Calculated properties

## Ir2Te2BrCl in Pmm2
r²SCAN+rVV10 results
real part of the dielectric function at 633 nm: 5.1
optical dielectric constant (imaginary part, 633 nm): 3.6

## tetragonal Mn₂N in P4₂/mnm
r2SCAN meta-GGA results
real part of the dielectric function at 633 nm: 6.6
optical dielectric constant (imaginary part, 633 nm): 18

## hexagonal TaVB₄ in P6/mmm
r2SCAN meta-GGA results
real part of the dielectric function at 633 nm: -14
optical dielectric constant (imaginary part, 633 nm): 15

## Sc3ZrSb4 in Cmmm
r²SCAN+rVV10 results
real part of the dielectric function at 633 nm: 9.8
optical dielectric constant (imaginary part, 633 nm): 15

## cubic MgNiRuSi in F4̄3m
r2SCAN meta-GGA results
real part of the dielectric function at 633 nm: 0.88
optical dielectric constant (imaginary part, 633 nm): 15

## tetragonal Pd₆GaBi in P4/mmm
r2SCAN meta-GGA results
real part of the dielectric function at 633 nm: -5.0
optical dielectric constant (imaginary part, 633 nm): 43

## La4ScTe5 in R-3m
r²SCAN+rVV10 results
real part of the dielectric function at 633 nm: 0.41
optical dielectric constant (imaginary part, 633 nm): 3.7

## orthorhombic Ca₂Au in Pnma
r2SCAN meta-GGA results
real part of the dielectric function at 633 nm: -11
optical dielectric constant (imaginary part, 633 nm): 13

## Ba2Pt2Au in C2/c
r2SCAN meta-GGA results
real part of the dielectric function at 633 nm: 5.7
optical dielectric constant (imaginary part, 633 nm): 14

## Ba2AuZn3 in Fmmm
r2SCAN meta-GGA results
real part of the dielectric function at 633 nm: -11
optical dielectric constant (imaginary part, 633 nm): 9.6

## orthorhombic CaRhB₄ in Cmmm
r2SCAN meta-GGA results
real part of the dielectric function at 633 nm: 9.6
optical dielectric constant (imaginary part, 633 nm): 14

## tetragonal La₂AgAu₃Zn₄ in P4̄m2
r2SCAN meta-GGA results
real part of the dielectric function at 633 nm: -9.2
optical dielectric constant (imaginary part, 633 nm): 12

## rhombohedral Sr₂CaPt₇B₂ in R3̄m
r2SCAN meta-GGA results
real part of the dielectric function at 633 nm: -8.2
optical dielectric constant (imaginary part, 633 nm): 16

## tetragonal ScNi₄Cu₂ in I4/mmm
r2SCAN meta-GGA results
real part of the dielectric function at 633 nm: -6.4
optical dielectric constant (imaginary part, 633 nm): 26

## rhombohedral ordered Sc₂Mg₀.₅Zn₀.₅Al in R3̄m
r2SCAN meta-GGA results
real part of the dielectric function at 633 nm: -2.1
optical dielectric constant (imaginary part, 633 nm): 24

## orthorhombic Ca₈Mg₂In in Imm2
r2SCAN meta-GGA results
real part of the dielectric function at 633 nm: -7.9
optical dielectric constant (imaginary part, 633 nm): 8.3